According to r2SCAN+rVV10, V2GaC [R-3m] has a formation energy of -0.55 eV atom⁻¹.
Experimentally, unstrained AlSb (sphalerite, F-43m) has a density of 4.218 g/cm³. At the r²SCAN level, AlSb (aluminium antimonide) (-1.5% biaxial strain in the (110) plane) shows a ρ_calc of 4.279 g/cm^3, an average nearest-neighbour interatomic distance of 2.648 Å, a shortest Sb–X distance (X in the first shell) of 2.648 Å, a d_max from Sb to its first coordination shell of 2.665 Å and a strain along the (110) plane normal of 0.962 %.
According to PBEsol, pyrite platinum dinitride (+1.5% uniaxial strain along [001], other dimensions held) has a low-frequency dielectric constant of 20.6.
According to optPBE-vdW, In₂Cu₂Co [P3m1, #156] has a formation energy of 0.13 eV atom⁻¹.